Calculated properties

A surface Pt atom (bonded to H and 9 Pt; 0.1 Å above the adsorbate-free surface's top heavy atom) beside reacted SiH2I2 (split into SiH (on Pt), H (on Pt) and 2 × I (on Pt)) on Pt(111) (clean surface) (at a coverage of 0.94/nm²) was studied in r²SCAN on r²SCAN+rVV10 geometries (remark: other products may be lower), where its Bader charge of Pt (ground state) equals -0.05 e and its Bader charge of Pt (with the core hole, counting its charge) equals 0.01 e.